At the PET-OMat-S (machine-learned potential) level, V5Cu in Cmmm shows a bulk elastic modulus of 165 GPa.
According to MACE-MPA-0 (machine-learned potential), Ba2Ag2S3O in Fmmm has a bulk elastic modulus of 54 GPa.
At the HSE06 hybrid DFT level, Ba2FeInO6 in Fm-3m (remark: not the ground state) shows a bulk elastic modulus of 144 GPa.
At the PET-OMAD-S (machine-learned potential) level, Sr2TiAlO6 in Fm-3m shows a bulk elastic modulus of 166 GPa.
According to DFT (PBEsol), Ru4PtAl5 in P4/mmm has a bulk elastic modulus of 217 GPa.
According to r2SCAN+SOC, SrAgSn in P63/mmc (remark: doubtful: it relaxed to a cell whose proportions differ from the given one's by over 8%) has a bulk elastic modulus of 34 GPa.
At the DFT-LDA level, Ge4Te3Se in R3m shows a bulk elastic modulus of 49 GPa.
According to DFT (PBEsol), MgBe2F6 in P-31m has a bulk elastic modulus of 123 GPa.
At the DFT (PBEsol) level, LaYSe2 in P4/mmm shows a bulk elastic modulus of 82 GPa.
At the PET-OMAD-S (machine-learned potential) level, ZrMgSi in P-6m2 (remark: doubtful: it relaxed to a cell whose proportions differ from the given one's by over 8%) shows a bulk elastic modulus of 98 GPa.
At the PET-MAD-S 1.6 (machine-learned potential) level, Ga3AlAs3Bi in R3m shows a bulk elastic modulus of 58 GPa.
At the r2SCAN meta-GGA level, Zr2VRe in R-3m shows a bulk elastic modulus of 155 GPa.
According to HSE06 hybrid DFT, In2AlNP2 in I-4m2 has a bulk elastic modulus of 95 GPa.
At the DFT (PBEsol) level, MoTa4NbC6 in P3m1 shows a bulk elastic modulus of 342 GPa.
At the DFT (PBEsol) level, Ba2CaF6 in Immm shows a bulk elastic modulus of 67 GPa.
According to DFT (PBEsol), Li6SbAs in P4/nmm (2 + 2 superlattice) has a bulk elastic modulus of 37 GPa.